Calculated properties

When the reaction Al* + CH3CN(g) → Al(CH3CN)* at a top Al atom (originally bonded to 6 F) on six-coordinate site of α-AlF3(01-12) (1.92 nm² supercell) is calculated with r2SCAN+rVV10 (remark: not checked against measurements; a state may be metastable), the ligand-uptake reaction energy is -1.68 eV.
When the reaction HfCl* + F* + SiCl4(g) → HfCl2* + SiFCl3(g) at a top Hf atom (originally bonded to 6 F; already out on the surface, 6.3 Å from its lattice site) on fluorinated (-111)-oriented slab of monoclinic HfO2 with 18.3 × 10¹⁴ fluorine atoms per cm² (1.31 nm² supercell with the surface rebuilt) is calculated with r2SCAN+rVV10 (remark: not checked against measurements; the surface has many rebuilt forms, and lower ones may exist; the surface is metastable, as it has a lower form), the ligand-uptake reaction energy is -0.30 eV.